Simulation summary

gas-phase reaction Sn(NEt2)2 → SnH(NEt2) + EtN=CHMe
functional: ωB97M-V//PBE0-D3(BJ)
remark: not checked against measurements
enthalpy of activation, ΔH‡, at T = 298 K for one step: 116.8 kJ mol⁻¹
ΔG‡ (298 K, 1 bar), one step: 119 kJ mol⁻¹
ΔG‡ (500 K, 1 bar), one step: 119 kJ mol⁻¹
ΔG‡ (700 K, 1 bar), one step: 119 kJ mol⁻¹